Calculated properties

| Crystal | Space group | Case | Functional | Remark | Result | experimental value |
|---|---|---|---|---|---|---|
| GaAlPSb | P3m1 | - | PET-OMAD-S (machine-learned potential) | - | lowest optical phonon at the zone centre (negative if imaginary) 53.60 cm⁻¹ | - |
| β-Si₃N₄ | - | neutral O interstitial (Oᵢ), Si-rich limit, 28-atom supercell | LDA | doubtful: it includes the strain energy of another functional's geometry | formation energy 0.78 eV | - |
| VSe2 | - | Al substituting for V in a sheet, under +1.6% of biaxial strain in its plane, 1 in 12 | PBEsol | not the ground state | work function 5.19 eV | - |
| Ga₆Te₃SeS₂ | - | 2D form | PBE | doubtful | ionization potential 5.64 eV | - |
| Ti2InC | P63/mmc | neutral Ti vacancy, 32-atom cell, from the pure elements | PET-MAD-S 1.6 (machine-learned potential) | - | formation energy 4.57 eV | - |
| Pt₂S₂SeTe | P3m1 | neutral S-site vacancy (V_S) (site 2 of 2), vs. pure elements, 24 atoms/cell | rev-vdW-DF2 | - | formation energy 1.89 eV | - |
| ScGaAlN₃(112̄0) surface | P3m1 | 6.1 Å thick film | PET-OMat-S (machine-learned potential) | - | surface energy 1.96 J/m2 | - |
| Co₂ZrSi₂(100) surface | I4/mmm | 5.6 Å thick film | LDA | - | work function 4.76 eV | - |
| TiTaSi₄ | Amm2 | substitutional Ge impurity at the Si site (Ge_Si) (site 4 of 4), Ge doping level: 8.33% | PBEsol | - | density of states within about 0.4 eV of the Fermi level 0.428 states/eV per atom | - |
| Pb₅S₄Se | Immm | substitutional P impurity at the S site (P_S) (site 2 of 2), P doping level: 12.5% | r2SCAN | - | lattice constant a 4.218 Å; lattice constant b 5.990 Å; lattice constant c 21.30 Å; mean distance from the doped site to its 6 nearest neighbours 2.913 Å; change in volume per atom -1.206 % | - |
| CaCl2 | Fm-3m | (111) surface, 7.6 Å film | r2SCAN | - | ionization potential 7.68 eV | - |
| Hf2PtNiGe2 | P-4m2 | neutral Pt-on-Hf antisite, 24-atom cell, from the pure elements | PBE | - | formation energy 3.80 eV | - |
| TiO2 | - | (001) film, about 9 Å thick, with S for the outermost O | LDA | - | ionization potential 7.18 eV | - |
| Mg₃S₂Se | P3m1 | substitutional As impurity at the S site (As_S) (site 2 of 2), 1 of 8 replaced | PBE | doubtful | net spin moment of the cell 1 μB | - |
| ZrO2 | P42/nmc | (100) surface, 5.3 Å film | PET-OMat-S+D3(BJ) (machine-learned potential) | - | surface energy 1.98 J/m2 | ZrO2 (tetragonal, P42/nmc): mean surface energy 0.9 J/m² (nanostructure, surface enthalpy, nanocrystalline samples, area from XRD crystallite size, oxide melt solution calorimetry) |
| YAlO₃(112̄0) surface | R3̄c | 8.0 Å thick film | PBE | - | mean distance to the nearest neighbour 1.948 Å; distance between the film's outermost nuclei 7.210 Å; shortest distance between two atoms 1.839 Å | - |
| wurtzite LiCl(112̄0) surface | - | 7.9 Å thick film | PET-MAD-S 1.6 (machine-learned potential) | - | surface energy 0.24 J/m2 | - |
| ZnCl₂ | P4₂/nmc | 2D form, 1L nanosheet | vdW-DF-cx | - | computed smallest direct gap 4.526 eV | - |
| wurtzite ZnTe(101̄0) surface | P6₃mc | 14.8 Å thick film | PBE+D3(BJ) | - | ionization potential 5.10 eV | ZnTe (F-43m): ionisation energy 5.79 eV |
| WCr2Si6 | C222 | (001) surface, 6.4 Å film | PBEsol | doubtful | work function 4.45 eV | - |
| HfMoCN | P3 | neutral Mo-on-Hf antisite (3-fold site), 36-atom cell, from the pure elements | MACE-MPA-0 (machine-learned potential) | - | formation energy 2.24 eV | - |
| Mn₃Fe | Pm3̄m | - | PBEsol | - | elastic Debye temperature 651.8 K | - |
| Ta₂AsP | - | thin (112̄0)-oriented layer, ~10 Å thick, outermost As replaced by Sb | HSE06 | - | ionization potential 4.43 eV | - |
| Mg₂Si | Fm3̄m | - | PBE+D3(BJ) | - | computed widest gap near the Fermi level 0.276 eV; computed gap between filled and empty levels 0.276 eV | band gap 0.77 eV (antifluorite, 0 K, indirect) |